Simulation summary

- CsGeO6I in P312: B1WC theoretical largest energy gap near the Fermi level 4.270 eV, theoretical gap between the highest occupied and lowest unoccupied levels 4.270 eV
- chalcopyrite CuGaS2 in I-42d: B3LYP theoretical largest energy gap near the Fermi level 2.428 eV, theoretical gap between the highest occupied and lowest unoccupied levels 2.428 eV; vs expt.: band gap = 2.38 eV (chalcopyrite, 298 K)
- Al6P3As2Sb in Cm, Si substituting for Al (site 4 of 6), 1 in 36: HSE06 hybrid DFT theoretical largest energy gap near the Fermi level 1.493 eV, theoretical gap between the highest occupied and lowest unoccupied levels 0.000 eV
- MgIn2Se4 in P-42m: DFT-LDA theoretical largest energy gap near the Fermi level 0.977 eV, theoretical gap between the highest occupied and lowest unoccupied levels 0.977 eV